Calculated properties

Within DFT-PBEsol, TiGaSi (space group Cmcm, orthorhombic) ((001) biaxial strain, ε = +1.2%) is found to have a lowest optical-branch frequency at the BZ center (negative for an imaginary mode) of 104.7 cm⁻¹.
Pb6GeSn5 (space group P3m1) was studied in PET-MAD-S 1.6 (machine-learned potential), where its lowest optical-branch frequency at the BZ center (negative for an imaginary mode) equals 13.47 cm⁻¹.
Within DFT-PBEsol, Al4NP3 (space group P3m1, trigonal) is found to have a lowest optical-branch frequency at the BZ center (negative for an imaginary mode) of 75.85 cm⁻¹.
Zn2TeSe (space group Cm) (+2.4% biaxial strain in the (001) plane) was studied in DFT (r2SCAN), where its lowest optical-branch frequency at the BZ center (negative for an imaginary mode) equals 38.36 cm⁻¹.
γ-TiCu (space group P4/nmm, tetragonal) ((110) biaxial strain, ε = +3%) was studied in DFT (r2SCAN), where its lowest optical-branch frequency at the BZ center (negative for an imaginary mode) equals 151.2 cm⁻¹.
Pd7In (space group I4/mmm) (+3% uniaxial strain along [100], other dimensions held) was studied in PET-MAD-S 1.6 (machine-learned potential), where its lowest optical-branch frequency at the BZ center (negative for an imaginary mode) equals 83.17 cm⁻¹.
Within DFT (r2SCAN), ordered Mg0.5Cd0.5Se0.25S0.75 (space group P1, triclinic) is found to have a lowest optical-branch frequency at the BZ center (negative for an imaginary mode) of 44.87 cm⁻¹, an ε_∞ (isotropic average) of 4.979 and a direction-averaged n(0) of 2.232.
CdAl2 (space group Fm-3m, cubic) was studied in HSE12+SOC, where its lowest optical-branch frequency at the BZ center (negative for an imaginary mode) equals 192.2 cm⁻¹.
Within hybrid DFT (HSE06), ordered Sr0.5Ca0.5Sc2O4 (space group F-43m, cubic) is found to have a lowest optical-branch frequency at the BZ center (negative for an imaginary mode) of 158.6 cm⁻¹.
Within PET-OMat-S (machine-learned potential), ordered In0.5Al0.5P (space group I-42d, tetragonal) ((001) biaxial strain, ε = -3%) is found to have a lowest optical-branch frequency at the BZ center (negative for an imaginary mode) of 78.36 cm⁻¹.
Ti3Co (space group Immm, orthorhombic) (+3% shear, axes [100] and [001]) was studied in DFT-PBEsol, where its lowest optical-branch frequency at the BZ center (negative for an imaginary mode) equals 145.1 cm⁻¹.
Within DFT (r2SCAN), ordered In0.5Ga0.5P0.5As0.5 (space group Pm, monoclinic) is found to have a lowest optical-branch frequency at the BZ center (negative for an imaginary mode) of 50.49 cm⁻¹.
Within PET-OMAD-S (machine-learned potential), ordered AlP0.6As0.4 (space group Imm2, orthorhombic) is found to have a lowest optical-branch frequency at the BZ center (negative for an imaginary mode) of 75.80 cm⁻¹, a lattice thermal conductivity (κ_xx + κ_yy + κ_zz)/3 at 300 K of 34.77 W/m·K and an isotopically pure lattice thermal conductivity κ_pure at 300 K, averaged over x, y and z of 34.77 W/m·K.
Cs2Al2P2S (space group C2/m) was studied in DFT (r2SCAN), where its lowest optical-branch frequency at the BZ center (negative for an imaginary mode) equals 51.18 cm⁻¹, its ε_∞ (isotropic average) equals 5.185 and its direction-averaged n(0) equals 2.277.
CsIrTe2 (space group P63/mmc, hexagonal) was studied in PET-MAD-S 1.6 (machine-learned potential), where its lowest optical-branch frequency at the BZ center (negative for an imaginary mode) equals 24.20 cm⁻¹.
Ba2MgIn3 (space group Cm, monoclinic) (pressure: 0.5 GPa) was studied in DFT (r2SCAN), where its lowest optical-branch frequency at the BZ center (negative for an imaginary mode) equals 57.68 cm⁻¹.